Simulation summary

Q: What does harmonic transition-state theory on r2SCAN+rVV10//rev-vdW-DF2 give for the Langmuir–Hinshelwood step cyclo[C(CHCH₂)CH(O)CHCHCHCH](a) + O(a) → cyclo[C(CHCH)CH(O)CHCHCHCH](a) + OH(a) over Ru(101̄5) (remark: the same calculation in rev-vdW-DF2 missed its lab check on barriers)?
A: The lg(kf/s⁻¹) at 200 °C, site-normalised, unit coverages is -3.9, the lg(kf/s⁻¹) at 300 °C, site-normalised, unit coverages is -1.0, the lg(kf/s⁻¹) at 400 °C, site-normalised, unit coverages is 1.0 and the log10(k_rev/s⁻¹) at 300 °C, per site at unit coverages is -0.1.

Task: estimate the r2SCAN meta-GGA result for a Zn atom (bonded to 4 O; 3.41 Å from the defect) at an O vacancy holding two H (charge 0; as two H on metals; the missing O was bonded to 2 In, 1 Ga and 1 Zn; nearest metals Ga at 2.1 Å, In at 2.2 Å, Zn at 2.3 Å, In at 2.5 Å and Zn at 3.2 Å) in a-InGaZnO₄ (remark: such values missed their lab check; a learned potential made the glass; the sign means little, as η is near 1).
Answer: ⁶⁷Zn NQCC (C_Q) -22.4 MHz and quadrupolar asymmetry parameter ηQ 0.92

Task: estimate the r2SCAN+rVV10 result for TiCl₄ on an initially clean (110) surface of In₀.₅Ga₀.₅As (intact molecule, surface coverage 0.69 nm^-2) (remark: the alloy is an ordered stand-in).
Answer: deformation energy of the substrate 0.65 eV, ΔE_def of the adsorbate 2.72 eV, interaction energy between the deformed adsorbate and the deformed surface -4.45 eV, nonlocal vdW term of the adsorption energy -0.45 eV, ΔZPE_ads 0.01 eV and largest harmonic wavenumber of the adsorbed species 433 cm⁻¹

Q: What does PBE0-D3(BJ) give for the gas-phase reaction Cu(acac)2 + HF → CuF(acac) + Hacac (acac: acetylacetonato) (remark: not checked against measurements; the saddle lies below the separated products; the barrier from the reactants' complex may be much higher)?
A: The HTS − ΣH(separated reactants) at 298 K, one step is 11.2 kJ/mol and the activation entropy at 298 K and 1 bar for a single step, relative to separated reactants is -134 J/(mol K).

Q: What does CCSD(T)//PBE0-D3(BJ) give for the gas-phase reaction AsCl2(NMe2) → AsCl2 + NMe2 (remark: not checked against measurements)?
A: The ΔH_diss(298 K) of the bond is 256.2 kJ/mol.

Task: estimate the r2SCAN ΔSCF result for Liᵢ in diamond-cubic Ge [Fd3̄m, no. 227] (at the measured lattice, charge +1, atom: Ge with 4 Ge at 2.44 to 2.50 Å and 1 Li at 2.53 Å, 2.5 Å from the defect) (remark: such values missed their lab check; one k-point can split like atoms by about 0.3 eV).
Answer: ΔEB(Ge 2p) relative to the perfect crystal 0.34 eV, Ge 2p BE shift due to initial-state effects, relative to the perfect lattice 0.37 eV and final-state contribution to the Ge 2p core-level shift relative to the perfect crystal -0.03 eV

Q: What does TASK give for a Si vacancy near the interface of SiO2 on 4H-SiC(11-20) (Δz = 2.3 Å into 4H-SiC from interface 1) (remark: one site in one model; shallow levels aren't counted; the defect moves or rebonds away from this site; a broken-symmetry spin state)?
A: The q(EF = E_VBM), 4H-SiC is 2 e and the most stable charge state when EF lies at the CBM of 4H-SiC is -3 e.

Q: What does transition-state theory on rev-vdW-DF2//r2SCAN+rVV10 give for the reaction MoCl5 → MoCl5* (between the inhibitors) at a full inhibitor layer of butylamine (bound by BuNH2 → C4H10N* + ½ H2; 5.9 per nm²), less one molecule per cell, on bare Mo(110) (1.54 nm² cell, gas at 10 Pa) (remark: not checked against measurements; from a constrained structure, not a true saddle; the adsorbed precursor is ionized, so this holds only at about one per cell; the top may be a constrained point on the way into the layer; with estimated vibrations)?
A: The base-10 logarithm of the per-site net rate in s⁻¹ at 250 °C, assuming no competing reactions is 3.9, the base-10 logarithm of the per-site net rate in s⁻¹ at 400 °C, assuming no competing reactions is 3.7 and the base-10 logarithm of the per-site net rate in s⁻¹ at 550 °C, assuming no competing reactions is 3.1.